First-principles data

Within rev-vdW-DF2, dissociation of adsorbed SiBr$_{4}$ into SiBr$_{3}$* and Br* on Si-terminated TaSi$_{2}$(10$\bar{1}$2) is found to have a Si-Br separation at the saddle point for the dissociating bond of 2.38 Å, a ν$_{imag}$ of the transition state (magnitude, slab frozen) of 68 cm-1, a q$_{Bader}$(ads) at the TS of -0.21 e and a ZPE correction to E$_{a}$,fwd of -0.02 eV.
splitting of chemisorbed SiBr$_{2}$ into adsorbed SiBr and a bromine adatom on Si-terminated WSi$_{2}$(112) with the tetragonal structure was studied in rev-vdW-DF2, where its Si-Br separation at the saddle point for the dissociating bond equals 2.44 Å, its ν$_{imag}$ of the transition state (magnitude, slab frozen) equals 35 cm-1, its q$_{Bader}$(ads) at the TS equals -0.32 e and its ZPE correction to E$_{a}$,fwd equals -0.01 eV.
Within rev-vdW-DF2, the reaction SiHBr* → SiH* + Br* on Si-terminated ZrSi2(021) (axes c < a < b) is found to have a Si-Br separation at the saddle point for the dissociating bond of 2.70 Å, a ν$_{imag}$ of the transition state (magnitude, slab frozen) of 83 cm-1, a q$_{Bader}$(ads) at the TS of -0.54 e and a ZPE correction to E$_{a}$,fwd of -0.02 eV.
SiBr$_{3}$N(CH$_{3}$)$_{2}$* → SiBr$_{2}$N(CH$_{3}$)$_{2}$* + Br* on Si-terminated TiSi(210) (b < c < a) was studied in rev-vdW-DF2 (remark: the saddle is mainly another motion than the bond's breaking), where its Si-Br separation at the saddle point for the dissociating bond equals 2.27 Å, its ν$_{imag}$ of the transition state (magnitude, slab frozen) equals 46 cm-1, its q$_{Bader}$(ads) at the TS equals -0.25 e and its ZPE correction to E$_{a}$,fwd equals 0.02 eV.
Within rev-vdW-DF2, SiHBr* → SiH* + Br* on the Si/Ti-terminated C54-TiSi$_{2}$(131) surface (lattice parameters a < b < c) is found to have a Si-Br separation at the saddle point for the dissociating bond of 2.68 Å, a ν$_{imag}$ of the transition state (magnitude, slab frozen) of 59 cm-1, a q$_{Bader}$(ads) at the TS of -0.62 e and a ZPE correction to E$_{a}$,fwd of -0.02 eV.
Within rev-vdW-DF2, the elementary step *SiBr → *Br + *Si on Mo(321) (remark: the saddle is mainly another motion than the bond's breaking) is found to have a Si-Br separation at the saddle point for the dissociating bond of 2.32 Å, a ν$_{imag}$ of the transition state (magnitude, slab frozen) of 41 cm-1, a q$_{Bader}$(ads) at the TS of -0.46 e and a ZPE correction to E$_{a}$,fwd of -0.01 eV.
dissociation of adsorbed SiHBr into SiH* and Br* on Si-terminated Mo$_{3}$Si(110) was studied in rev-vdW-DF2, where its Si-Br separation at the saddle point for the dissociating bond equals 2.83 Å, its ν$_{imag}$ of the transition state (magnitude, slab frozen) equals 129 cm-1, its q$_{Bader}$(ads) at the TS equals -0.40 e and its ZPE correction to E$_{a}$,fwd equals -0.03 eV.
SiBr$_{2}$Cl$_{2}$* dissociation to SiBrCl$_{2}$* + Br* over the hexagonal MoSi$_{2}$(10$\bar{1}$1) surface with Si termination was studied in rev-vdW-DF2 (remark: the surface itself rearranges), where its Si-Br separation at the saddle point for the dissociating bond equals 2.54 Å, its ν$_{imag}$ of the transition state (magnitude, slab frozen) equals 51 cm-1, its q$_{Bader}$(ads) at the TS equals -0.38 e and its ZPE correction to E$_{a}$,fwd equals -0.03 eV.